Simulation summary

1. low-density a-InGaZnO4 model with ρ = 4.75 g·cm⁻³, Zn atom (neighbours O at 1.85 and 1.96 Å; H at 1.55 Å; nearest metal In at 3.24 Å; 1.55 Å from the defect) at interstitial H (charge -1; as H on metal; nearest metals Zn at 1.6 Å, In at 2.5 Å, Zn at 2.7 Å, Zn at 3.0 Å and In at 3.1 Å): r2SCAN meta-GGA (remark: not checked against measurements; a learned potential made the glass; usually not the lowest form at this charge; includes a lasting rearrangement of the glass; without the cell's charged background, about 0.2 eV higher per unit of positive charge; with the core hole its sign may differ) initial-state Zn 1s binding-energy shift (relative to its element's mean in the defect-free film) 0.95 eV, initial-state Zn 1s binding-energy shift (relative to the same atom without the defect) 0.40 eV